First-principles data

| Formula | Symmetry | Case | Method | Remark | Result | observed |
|---|---|---|---|---|---|---|
| SnSi$_{2}$Ge$_{3}$ | P3m1, no. 156 | neutral Ge-on-Sn antisite (GeSn), 24-site supercell, all Δμ = 0 relative to the elemental phases | optB88-vdW | doubtful: it includes the strain energy of another functional's geometry | defect formation enthalpy ΔH$_{f}$ -0.47 eV | - |
| Sn$_{3}$SiGe$_{2}$C$_{6}$ | Cm, no. 8 | Ga on the Ge site (GaGe), substituted fraction x = 1/6 | PET-OMat-S (machine-learned potential) | - | substitutional energy 0.29 eV | - |
| CeNiAs | P63/mmc | - | SevenNet-0 (machine-learned potential) | - | bulk modulus 104 GPa | - |
| (010)-oriented Ga$_{3}$Al$_{2}$As$_{2}$Sb$_{3}$ surface | Cm, no. 8 | t$_{film}$ = 4.2 Å | PBEsol | - | ⟨d$_{NN}$⟩ 2.475 Å; film thickness (nucleus to nucleus) 3.138 Å; shortest interatomic distance 2.399 Å | - |
| Mo | Im-3m | (111) surface, 6.3 Å film | SCAN | - | vacuum work function 3.99 eV | work function = 4.18 eV (bcc, single crystal, (111) face) |
| novgorodovaite (CaCH$_{2}$O$_{3}$Cl) | - | neutral native C interstitial ($\mathrm{C_{i}}$), 32-site supercell, all Δμ = 0 relative to the elemental phases | WC | doubtful: it includes the strain energy of another functional's geometry | defect formation enthalpy ΔH$_{f}$ 4.06 eV | - |
| Ta$_{2}$Nb$_{4}$C$_{3}$ | C2/m, no. 12 | - | LDA | - | formation energy from the elements -0.57 eV atom⁻¹ | - |
| (001)-oriented B1 InN surface | - | t$_{film}$ = 20.9 Å | LDA | doubtful: it includes the strain energy of another functional's geometry | surface energy γ 1.09 J m⁻² | - |
| (110)-oriented Cu surface | - | t$_{film}$ = 10.1 Å | PBE | - | vacuum work function 4.46 eV | work function = 4.7 eV (fcc, (110) face) |
| In$_{2}$CTe | R3m, no. 160 | - | PBE | - | bulk modulus 46 GPa | - |
| PbMgSeTe | R3m | neutral Te-on-Mg antisite, 28-atom cell, from the pure elements | r²SCAN+rVV10 | - | defect formation enthalpy ΔH$_{f}$ 3.44 eV | - |
| HfTi$_{2}$VO$_{8}$ | Cmmm, no. 65 | neutral Ti vacancy ($\mathrm{Vac_{Ti}}$), supercell size: 24 atoms | PBEsol | - | average displacement of first-nearest-neighbor atoms away from the defect site 0.182 Å; largest host-atom relaxation distance 0.329 Å | - |